DFT results

A B dopant on a C site (B$_{\mathrm{C}}$) in 3C-SiC (No. 216) (1 in 16) was studied in DFT-r2SCAN (remark: doubtful: it includes the strain energy of another functional's geometry), where its substitution energy equals 2.6 eV. Within PBE+D3(BJ), Sb substituting for S (next to 3 Re) in SnReS4 (P-6m2) (1 in 16) is found to have a substitution energy of 0.3 eV. Se substituting for Te in SnSiTe (P4/nmm) (1 in 8) was studied in PET-OMat-S (machine-learned potential) (remark: doubtful: it includes the strain energy of another functional's geometry), where its substitution energy equals -0.3 eV. Within DFT-PBE, substitutional Pt (Pt$_{\mathrm{Fe}}$) in bcc Fe (No. 229) (1 in 32) (remark: doubtful) is found to have a substitution energy of -0.2 eV. Within LAK, Co substituting for Si (site 3 of 7) in GeSi7 (P1) (1 in 28) (remark: doubtful: it includes the strain energy of another functional's geometry) is found to have a substitution energy of 2.6 eV. Within MACE-MPA-0 (machine-learned potential), a Sb dopant on a Sn site (Sb$_{\mathrm{Sn}}$) in GeSiCSn (No. 160) (1 in 7) is found to have a substitution energy of 0.7 eV. Within DFT-PBE, Te substituting for Sb (site 1 of 2) in Ga3AsSb2 (P3m1) (1 in 8) is found to have a substitution energy of 0.1 eV. An In dopant on an Au site (In$_{\mathrm{Au}}$) (6-fold site) in Cs$_{4}$Au$_{7}$Sn$_{2}$ (No. 166) (1 in 14) was studied in DFT-PBEsol, where its substitution energy equals 0.3 eV. An Ag dopant on a Pt site (Ag$_{\mathrm{Pt}}$) in PtCuAl$_{4}$ (No. 97) (1 in 4) was studied in RPBE (remark: doubtful: it includes the strain energy of another functional's geometry), where its substitution energy equals 2.4 eV. Within DFT-r2SCAN, Al substituting for Cd (next to 6 S) in Cd4S3Te (R-3m) (1 in 16) is found to have a substitution energy of -0.3 eV. A P dopant on a S site (P$_{\mathrm{S}}$) (next to 3 Zr) in ZrMoS$_{4}$ (No. 187) (under -1.6% of biaxial strain in the (0001) plane, 1 in 16) was studied in PBE+D3(BJ), where its substitution energy equals 2.5 eV. Within DFT-r2SCAN, Sc substituting for Hf in C15 HfW2 (Fd-3m) (1 in 8) is found to have a substitution energy of 0.7 eV.